DFT results

At the r2SCAN level, the tetragonal La2SbO2(102) surface [I4/mmm, no. 139] shows a work function φ of 3.14 eV.

At the r2SCAN level, the (001) surface plane of monoclinic hexavanadium tridecaoxide (V6O13) [C2, no. 5] shows a work function φ of 5.20 eV.

According to r2SCAN, IrO2 [Pa-3] (remark: with spin-orbit coupling) has a formation energy with respect to competing phases of 91 meV/atom.

According to r²SCAN, quasi-harmonic to first order, trigonal indium tellurate (In2TeO6) [P321, no. 150] has a r²SCAN orientation-averaged coefficient of linear thermal expansion at 300 K of 4.9 ppm/K, a mean linear CTE (300–1000 K, r2SCAN) of 6.3 ppm/K, an average Grüneisen parameter at 300 K (r2SCAN) of 0.95 and a constant-volume thermal pressure coefficient at 300 K from the r2SCAN functional of 2.38 MPa/K.

At the r²SCAN+U level, triclinic Ir8Ni7CdLa16O48 [P-1, no. 2] shows a volume of 12.6 Å³/atom.

According to r2SCAN, tetragonal Zn9Cu2Ca [I41/amd, no. 141] has a net magnetic moment μ of 0.00 μB per atom.

At the r²SCAN+rVV10 level, orthorhombic InAsS3 [Cmc21, no. 36] shows a ΔEf of -0.44 eV/atom.

According to r2SCAN, the (100) surface of Lu2MnS4 [Fd-3m] has a surface energy of 0.68 J m⁻².

According to r2SCAN, monoclinic BeIr2Dy2 [C2/c, no. 15] has a ΔEf of -0.84 eV/atom.

At the r²SCAN+rVV10 level, monoclinic TeSe5 [C2, no. 5] shows a hydrogenic donor ionization energy ED of 11.6 meV, an orbit radius of a donor electron in the hydrogenic model of 41.5 Å and an effective static dielectric constant seen by a point charge of 14.9.

According to r²SCAN+rVV10, the tetragonal BiAu2Ca2(211) surface [P4/mbm, no. 127] has a work function φ of 3.57 eV.

According to TASK, spinel MgGa2O4 [Fd-3m] has a computed difference between the minimum direct gap and the fundamental gap with the TASK functional of 0.00 eV.